Calculated properties

| Formula | Case | Theory | Remark | Result |
|---|---|---|---|---|
| the gas-phase reaction Mo(N(CH3)2)4 + cyclo[NHSiH2NHSiH2] → Mo(NHSiH2NHSiH2N(CH3)2)(N(CH3)2)3 | second reactant: a molecular model of a silazane ring of two Si; surface modeled: silicon nitride | PBE0-D3(BJ) on a saddle from the learned potential OrbMol-v2 | not checked against measurements; DFT didn't confirm this saddle; a structure keeps a stray imaginary mode | saddle-point electronic energy relative to the reactant asymptote on the singlet PES (step 2 of 2) -49.2 kJ mol⁻¹ |
| gas-phase insertion Pt(CH3)3Cp + SiCl2 → Pt(SiCl2CH3)(CH3)2Cp | - | PW6B95-D3(BJ) on a saddle from the learned potential OrbMol-v2 | not checked against measurements; DFT didn't confirm this saddle | singlet transition-state energy without ZPE relative to the free reactants 74.5 kJ mol⁻¹ |
| the gas-phase ligand exchange Co(CH2CHCH2)(CO)3 + Al(CH3)3 → Co(CH3)(CO)3 + Al(CH2CHCH2)(CH3)2 | - | ωB97M-V on a saddle from the learned potential OrbMol-v2 | not checked against measurements; DFT didn't confirm this saddle | saddle-point electronic energy relative to the reactant asymptote on the singlet PES (step 1 of 2) 49.3 kJ mol⁻¹ |
| gas-phase protolysis TiCpCl3 + N2H4 → Ti(NH2NH)CpCl2 + HCl | - | PW6B95-D3(BJ) on a saddle from the learned potential OrbMol-v2 | not checked against measurements; DFT didn't confirm this saddle | saddle-point electronic energy relative to the reactant asymptote on the singlet PES (step 2 of 2) -5.3 kJ mol⁻¹ |